First-principles data

## (331) boundary between rutile SnO2 grains tilted symmetrically about [1-10]
HSE06 results
remark: not checked against measurements; a lower structure may exist
work of separation: 1.55 J/m²

## Si-intercalated hcp Ru(0001) / hcp Ru(0001) junction at 12.3 Si atoms per nm², bottom-to-top order, close-packed directions parallel
PBEsol results
remark: the same calculation in r2SCAN missed its lab check; an idealized interface; the parted faces rebuild; a lower structure may exist
work of separation (at the weakest cut): 4.42 J/m²

## Σ3 (441)/(225) [1-10] asymmetric tilt GB in bcc Ta
r2SCAN results
remark: not checked against measurements; a lower structure may exist; may depend on the cell's size
work of separation: 4.57 J/m²

## the Σ83 (119)[1-10] symmetric tilt grain boundary in fcc Ag
r2SCAN results
remark: not checked against measurements; a lower structure may exist; the cut leaves faces that lie above the crystal's plain ones; may depend on the cell's size
work of separation: 1.82 J/m²

## the Σ51 (551)[1-10] symmetric tilt grain boundary in rock-salt HfN
r2SCAN results
remark: not checked against measurements; a lower structure may exist
work of separation: 3.24 J/m²

## Σ17 [001](530) STGB of an fcc iridium bicrystal
r2SCAN results
remark: not checked against measurements
work of separation: 4.61 J/m²

## Σ5 (310)[001] symmetric tilt grain boundary in β-Sn
PBEsol results
remark: not checked against measurements; a lower structure may exist; the work of separation may be too high; may not be converged; may depend on the cell's size; the boundary is a wide layer
work of separation: 0.94 J/m²

## Σ67 (972)[-111] symmetrical tilt boundary in face-centered cubic copper
RPBE results
remark: not checked against measurements
work of separation: 2.00 J/m²